Calculated properties

According to DFT (LDA), SnCa6SiNF in #216 (remark: doubtful: the cell and its end members may not have kept one structure) has a ΔE_mix vs. Fm-3m Ca6Sn2NF and Fm-3m Ca6Si2NF of 5.098 meV atom⁻¹.